Task: estimate the SevenNet-l3i5 (machine-learned potential) result for the cobalt platinum silicide CoPt3Si4 [Pm] (+3% shear strain between [010] and [001]).
Answer: E_strained − E_unstrained 1.674 meV/atom and shearing stress (τ) 1.482 GPa

Q: What does SevenNet-l3i5 (machine-learned potential) give for CN2Zr3 [C2/m] (+1% uniaxial strain along [100])?
A: The E_strained − E_unstrained is 1.184 meV/atom and the uniaxial stress σ (positive in tension) is 2.992 GPa.

Q: What does MACE-MPA-0 (machine-learned potential) give for the iron tantalum oxide Fe4Ta2O9 [P-3c1] (+0.75% biaxial strain in the (0001) plane)?
A: The E_strained − E_unstrained is 0.976 meV/atom and the mean biaxial stress (tension positive) is 1.734 GPa.

Q: What does rigid-ion Morse (force field) give for rhombohedral BaO3Ti (+4.5% shear strain between [0001] and [11-20]) (remark: doubtful)?
A: The E_strained − E_unstrained is 6.164 meV/atom and the shearing stress (τ) is 3.425 GPa.

Q: What does PET-OMAD-S (machine-learned potential) give for HfZrTi2Si8 [Cm] (-0.5% biaxial strain in the (001) plane)?
A: The E_strained − E_unstrained is 0.717 meV/atom and the mean biaxial stress (tension positive) is -1.502 GPa.

Task: estimate the DFT-PBE result for F6GeKNa [F-43m] (-0.5% biaxial strain in the (001) plane).
Answer: E_strained − E_unstrained 0.172 meV/atom and mean biaxial stress (tension positive) -0.356 GPa

Q: What does PET-OMat-S (machine-learned potential) give for SnBi [I-4m2] (+3.6% biaxial strain in the (100) plane, other dimensions held)?
A: The E_strained − E_unstrained is 22.07 meV/atom and the mean biaxial stress (tension positive) is 2.861 GPa.

Q: What does MACE-MPA-0 (machine-learned potential) give for the scandium indium gallium oxide ScIn2GaO6 [R3] (-2% biaxial strain in the (0001) plane)?
A: The E_strained − E_unstrained is 10.15 meV/atom and the mean biaxial stress (tension positive) is -6.822 GPa.